Computed values

Sc2MgN (No. 166) / optB86b-vdW / atomic volume: 17.5 Å3/atom
Al2NiMo (No. 225), (001) plane strained biaxially by +3% / PBEsol (remark: without LO-TO splitting) / maximum zone-center phonon frequency (no LO-TO splitting): 318 cm-1
Ga4ZrLu3La2 (No. 21) / LDA / electronic DOS in a window of about ±0.4 eV centered on the Fermi energy: 0.959 states/eV per atom
Cs2LiCdF6 (I4/mmm) / SevenNet-0 (machine-learned potential) / lowest q = 0 optical phonon frequency ν_opt (minus sign if imaginary): -32.14 cm-1
TiTaMnNi (F-43m), +0.5% biaxial strain in the (001) plane / PBEsol / lowest q = 0 optical phonon frequency ν_opt (minus sign if imaginary): 172.3 cm-1
Pd5Ti3 (No. 123), (110) plane strained biaxially by +1.6% / MEAM (force field) / lowest q = 0 optical phonon frequency ν_opt (minus sign if imaginary): 73.73 cm-1
InZnTiHf (No. 99), (001) plane strained biaxially by +1.2% / r2SCAN+SOC / theoretical bandgap: 0.00 eV
Ti4CSb2N (No. 164) / mBEEF / formation energy per atom: -0.94 eV atom⁻¹
Mg3La (No. 194) / optB88-vdW / theoretical bandgap: 0.00 eV; vs experiment: Mg3La (Fm-3m): band gap = 0 eV (a metal, no gap)
CrHf4 (No. 87), at the lattice parameters of Ta4Cr / HSEsol / theoretical bandgap: 0.00 eV
SnZnLi (No. 216) / HSE06 / atomic volume: 19.6 Å3/atom
Sc3AlIr4 (Im-3m) / PET-OMAD-S (machine-learned potential) / atomic volume: 15.4 Å3/atom